Calculated properties

rhombohedral PbGe4Te5 (No. 160); DFT (r2SCAN); high-frequency dielectric constant ε_∞ (r2SCAN) 34.97
tetragonal HgNa2SiO4 (No. 82); DFT (r2SCAN); V/N 14.0 Å^3/atom
hexagonal TiZrScB6 (No. 183); DFT (r2SCAN); magnetization M 0.00 μB/atom
tetragonal Cd2CuTlSb2S6 (No. 121), temperature: 300; Boltzmann equation in PET-MAD, on a structure that the potential relaxed and DFT didn't; average κ_L at 300 K (MLIP, BTE) 0.48 W m⁻¹ K⁻¹; maximum directional lattice thermal conductivity κ_lat at T = 300 K (BTE with MLIP force constants) 0.50 W m⁻¹ K⁻¹; LTC in the most thermally resistive direction at 300 K from the phonon Boltzmann equation with MLIP force constants 0.42 W m⁻¹ K⁻¹; max/min LTC anisotropy at 300 K (MLIP-BTE) 1.19; Tr(κ_L)/3 of the isotope-pure crystal at 300 K from the phonon Boltzmann equation with an ML interatomic potential 0.48 W m⁻¹ K⁻¹; average phonon linewidth-to-frequency ratio at 300 K from the Boltzmann transport equation with a machine-learned interatomic potential 3.68 %
2H-AlCuO2, temperature: 300; Boltzmann equation in r2SCAN; κ_l,avg (300 K, phonon BTE, r2SCAN) 63.07 W m⁻¹ K⁻¹; worst-direction phonon thermal conductivity k_ph at 300 K (Boltzmann transport, r2SCAN) 55.49 W m⁻¹ K⁻¹; κ_ph anisotropy ratio (max/min, 300 K, r2SCAN-BTE) 1.41; mean phonon Γ/ω at 300 K (r2SCAN BTE) 1.62 %; fractional contribution of intermode tunnelling to κ_ph at T = 300 K from the phonon Boltzmann equation in r2SCAN 0.35 % [experiment: AlCuO2 (delafossite, R-3m): thermal conductivity = 3.5 W/(m K) (298 K)]
rhombohedral NbTaN3 (No. 148), (0001) surface plane; DFT (r2SCAN); γ_surf 2.07 J m-2
ZrCuSiAs-type ZnLaAsO; hybrid DFT (HSE06); magnetization M 0.00 μB/atom
cubic HgAu3 (No. 221); DFT (r2SCAN); magnetization M 0.00 μB/atom
rhombohedral Au3PdNa2 (No. 166); r2SCAN, for the best-conducting or the mean polarisation; lowest plasmon energy for the most conductive or the average polarisation 6.86 eV
Au2Cd3 (Cmcm); DFT (r2SCAN); formation enthalpy -0.18 eV/atom
rhombohedral MgLi2Se2 (No. 160), bands: hse06, direction: fastest, kelvin: 300, field: 100, length: 50; ensemble Monte Carlo (on r2SCAN's valleys corrected by HSE06); electron v_d,max 1.37 10⁷ cm/s; field required for 90% of maximum electron velocity 95 kV/cm; drop in electron drift velocity from its peak to its value at twice the peak field 14 %; electron drift velocity at 100 kV/cm 1.27 10⁷ cm/s; mean electron energy ⟨E⟩ (F = 100 kV/cm) 0.113 eV; electron ⟨v⟩ over the first 50 nm travelled at F = 100 kV/cm 1.26 10⁷ cm/s
monoclinic TiO2 (No. 12); DFT (r2SCAN); formation enthalpy -3.28 eV/atom [experiment: TiO2 (phase not stated): formation enthalpy = -939.7 kJ/mol (298.15 K)]
LiGaAl2O5 (Ima2); TASK; calculated E_g,dir^TASK − E_g,fund^TASK 0.00 eV
monoclinic PbAs2Te4 (No. 15); hybrid DFT (HSE06); calculated VBM–CBM gap 0.98 eV
orthorhombic Ga2InNi3 (No. 19); DFT (PBEsol); formation enthalpy -0.29 eV/atom
monoclinic SnIn3Pt2Pd2Ti4Li3 (No. 8); HSE06 with spin-orbit coupling; calculated VBM–CBM gap 0.95 eV